First-principles data

crystal & space group & system & theory & remark & result \\
\hline
ZnInGaO4 & R3m & Nb on In's site, ordered model, charge +2 & r2SCAN & - & on-site force constant of Nb (softest direction) 15.1 eV/Å²; on-site force constant of Nb (intermediate direction) 26.2 eV/Å²; on-site force constant of Nb (stiffest direction) 26.2 eV/Å² \\
gaseous LaBr2 & - & name: lanthanum dibromide & r²SCAN-D4//ωB97X-D3(BJ) & not checked against measurements & adiabatic ionization energy 5.94 eV; vertical electron affinity 1.19 eV; adiabatic electron affinity 1.31 eV; anion vertical detachment energy 1.37 eV \\
Ir & Fm-3m & $\mathrm{P_{i}}$ center, p(PH$_3$) = p(H$_2$) = 1 bar, assuming no compound formation & RPBE on rescaled r²SCAN geometries & not checked against measurements; the small cell strains the interstitial, raising its energy & log10 of the solubility in P atoms per host atom (100 °C) -41.9; log10 of the solubility in P atoms per host atom (400 °C) -23.1; log10 of the solubility in P atoms per host atom (800 °C) -14.3 \\
gas-phase reaction CH3N(CH3)CH2CHNCH3 → HN(CH3)2 + CH3NCCH2 & - & - & ωB97M(2)//PBE0-D3(BJ) & not checked against measurements & reaction enthalpy at 298 K 100.1 kJ/mol \\
the aqueous cleavage of the B-N bond of B(OH)2-NHSiH3 (a cluster model of SiBN) by water (helped by H3PO4) & - & 3 further explicit waters, etchant at 1 mol/L, associative path & PBE0-D3(BJ)/SMD//B3LYP-D4 & this method missed its lab check; the change with temperature is unreliable & log10 of the Eyring rate per bond in s⁻¹ (80 °C, 1 mol/L of etchant) 2.4; log10 of the Eyring rate per bond in s⁻¹ (160 °C, 1 mol/L of etchant) 2.6 \\
gaseous SbMe & - & - & PBE0-D3(BJ) & - & Sb-C distance (centre to ligand) 2.163 Å; intrinsic atomic orbital charge on the central Sb 0.21 e; Bader charge on the central Sb 0.33 e \\
c-Si & - & $\mathrm{H_{i}}$-$\mathrm{Pd_{Si}}$, charge 0, spin 1/2, about C1 symmetry, nucleus: Si with 4 Si at 2.35 to 2.36 Å, 3.85 Å from the atom with the most spin & HSE06 & the isotropic part lacks core polarization & isotropic ²⁹Si hyperfine coupling a -19.9 MHz; axial ²⁹Si hyperfine coupling b (A∥ = a + 2b) -3.64 MHz \\
a-Al$_2$O$_3$ with OH coverage of 7.2 nm⁻² & - & C atom (bonded to 2 O and C) of intact adsorbed acetic acid, adsorption density 0.90 nm⁻² & PBEsol ΔSCF on r²SCAN+rVV10 geometries & not checked against measurements; one small patch, and a learned potential made the glass; the surface is metastable, as it has a lower form; less sure, as electrons probably drifted into a level that the hole pulls down & core-level C 1s binding-energy shift (relative to C bonded to 2 O and C in gaseous AcOH) -0.26 eV \\